Computed values

crystal; symmetry; case; method; remark; result
ZrScAu2; #99; -; rev-vdW-DF2; doubtful: it includes the strain energy of another functional's geometry; ΔH_mix relative to ZrAu (P4/nmm) and ScAu (P4/nmm) 39.92 meV atom⁻¹
hexagonal diamond Si; P63/mmc; +0.75% biaxial strain in the (0001) plane; EDIP (force field); -; "elastic strain energy 1.553 meV atom⁻¹; half-trace of the in-plane stress tensor (compression negative) 1.643 GPa"
Y4PAsBi2; #10; on the lattice of Sc4PAsBi2; HSE06; -; theoretical energy band gap 0.00 eV
delafossite AgAlO2; R-3m; +0.8% biaxial strain in the (10-10) plane; B1WC; -; "elastic strain energy 1.669 meV atom⁻¹; half-trace of the in-plane stress tensor (compression negative) 3.522 GPa"
Ca2La2CuAgP4; #8; -; HSE12; -; theoretical energy band gap 1.05 eV
La2Ni2AsP; #187; -; HISS; -; volume 19.6 A^3/atom
ordered AlAs0.4Sb0.6; #119; +2% biaxial strain in the (001) plane; PET-OMAD-S+D3(BJ) (machine-learned potential); -; "average κL at 300 K 24.74 W/(m K); in-plane (⊥ c) lattice thermal conductivity at 300 K 28.45 W/(m K); average κL at 300 K (isotopically pure) 25.05 W/(m K)"
PNO; I212121; +1% biaxial strain in the (010) plane; GLLB-SC; -; theoretical energy band gap 8.30 eV